Computed values

1. chalcopyrite BeGeN2, temperature: 300: DFT (r2SCAN) lattice thermal conductivity in its best direction at 300 K by the Boltzmann equation in r2SCAN 88.18 W/(m K), mean lattice thermal conductivity with one isotope of each element at 300 K by the Boltzmann equation in r2SCAN 95.26 W/(m K), share of the heat-carrying phonons' scattering that is by four-phonon collisions at 300 K by the Boltzmann equation in r2SCAN 1.2 %, free path beyond which half of the heat is carried at 300 K by the Boltzmann equation in r2SCAN 256.8 nm, lattice thermal conductivity along a at 300 K by the Boltzmann equation in r2SCAN 74.18 W/(m K), lattice thermal conductivity along b at 300 K by the Boltzmann equation in r2SCAN 74.18 W/(m K)
2. Pd5CuHg3 in C2/m, no. 12: DFT (r2SCAN) bulk modulus 142 GPa
3. RbZnBrCl2 in Pnma, no. 62: r2SCAN+rVV10 density 3.45 g/cm³, energy above competing phases 21 meV/atom, cohesive energy 3.00 eV/atom
4. Ca2SnGeTe4 in Imma, no. 74: hybrid DFT (HSE06) calculated least direct gap 0.49 eV
5. Ta3WN4 in P-6m2, no. 187: DFT (r2SCAN) bulk modulus 371 GPa
6. CsInSb2As2 in C2, no. 5, temperature: 600, bands: hse06, carriers: electrons, doping: 19: AMSET without the carriers' screening of phonons (r2SCAN's bands fitted to HSE06's, with spin-orbit coupling) Seebeck coefficient with 10¹⁹ electrons per cm³ at 600 K by AMSET -361 μV/K, peak power factor with electrons at 600 K by AMSET 20.3 μW/(cm K²), peak power factor with electrons at 600 K by AMSET along the best axis 28.2 μW/(cm K²), ratio of the best axis's peak power factor with electrons at 600 K by AMSET to the worst axis's at that doping 1.8, peak figure of merit with electrons at 600 K for an assumed lattice 0.63
7. BPSe4 in I222, no. 23: r2SCAN+rVV10 density 3.94 g/cm³, energy above competing phases 66 meV/atom, cohesive energy 3.53 eV/atom
8. chalcopyrite zinc silicon nitride, temperature: 300: hybrid DFT (HSE06) lattice thermal conductivity along c at 300 K by the Boltzmann equation in HSE06 56.89 W/(m K)
9. CsRbBi2 in P21/c, no. 14: DFT (r2SCAN) shear modulus 5 GPa, Young's modulus 13 GPa
10. MnIrP8 in P-1: DFT-PBEsol shear modulus 112 GPa, Young's modulus 273 GPa
11. BeB2 in P6/mmm: DFT (r2SCAN) root-mean-square Fermi velocity 13.09 10⁵ m/s, plasma frequency along a 8.52 eV, plasma frequency along b 8.52 eV, plasma frequency along c 11.98 eV
12. CaHf2N3 in C2/m, (10-1) surface: DFT (r2SCAN) surface energy 1.3 J/m2